Calculated properties

TaW₂B(061) surface (Cmcm) / r2SCAN / specific surface energy: 3.68 J/m2
Ta3Ge (I-4), (110) surface / r2SCAN / specific surface energy: 2.20 J/m2
Sr₂₁La₆O₂₆(111) surface (I4/mmm) / r2SCAN / specific surface energy: 0.65 J/m2
YBi₁₅O₂₄(112) surface (Pm) / r2SCAN / specific surface energy: 0.49 J/m2